Computed values

## atomic H adsorbed on TiN(111), with a full layer of O in the places of the next N, coverage 1.08 per nm²
r2SCAN+rVV10 results
remark: an idealized termination
net Bader charge on the adsorbate: 0.63 e
work function change on adsorption: -0.56 eV
magnitude of the adsorbate's Hirshfeld spin moment: 0.00 μB

## CF4 on an otherwise clean Ru(0001) surface, non-dissociative adsorption, θ = 0.99 nm⁻²
r2SCAN+rVV10 results
net Bader charge on the adsorbate: -0.05 e
work function change on adsorption: -0.18 eV

## cyclo[CCHCHCHCHCH]* on Mo(111)
rev-vdW-DF2 results
net Bader charge on the adsorbate: -1.55 e
work function change on adsorption (one adsorbate per 1.2 nm²): -0.36 eV
highest harmonic wavenumber of the adsorbate: 3071 cm-1

## HCl adsorbed on bare bixbyite-structured Y2O3(111), non-dissociative adsorption, θ = 0.52 nm⁻²
r2SCAN+rVV10 results
remark: at best metastable, as a reacted form is lower in r2SCAN+rVV10
net Bader charge on the adsorbate: -0.01 e
vacuum level shift on adsorption: -0.17 eV